{"formula": "CuCd(AsO₄)(OH)", "sg": "No. 62", "xc": "r2SCAN and HSE06", "frequency of the strongest IR mode [cm-1]": 3178, "band strength A of the most intense IR absorption [km/mol]": 2829, "total integrated IR intensity [km/mol]": 7134, "highest polar LO phonon frequency [cm-1]": 3243}
{"formula": "Y2Si4CN6", "sg": "P21/c", "xc": "r2SCAN meta-GGA", "frequency of the strongest IR mode [cm-1]": 777, "band strength A of the most intense IR absorption [km/mol]": 2715, "total integrated IR intensity [km/mol]": 17406, "highest polar LO phonon frequency [cm-1]": 1035}